{"compound": "monoclinic Br6 Li1 Na1 V1", "space_group": "C2, #5", "method": "r2SCAN+U+rVV10", "formation energy from the elements [eV per atom]": -1.19}
{"compound": "monoclinic Au2 Ca8 Ni1", "space_group": "C2/m, #12", "method": "r2SCAN meta-GGA", "real dielectric function ε_1(633 nm)": -8.7, "absorptive part ε_2 of the complex permittivity for 633 nm light": 9.1}
{"compound": "ZnV2O4", "space_group": "Cm", "method": "r2SCAN+U", "G [GPa]": 61.4, "Young modulus [GPa]": 166, "negative ratio of transverse to axial strain": 0.36, "mass density [g/cm³]": 5.12, "bulk modulus [GPa]": 191, "elastic anisotropy (universal index)": 0.55, "observed": "ZnV2O4 (spinel, Fd-3m): density 5.16 g/cm³ (X-ray density)"}
{"compound": "IrGa2", "space_group": "Cmcm", "method": "r2SCAN meta-GGA", "electronic DOS at the Fermi energy [per eV per atom]": 0.17}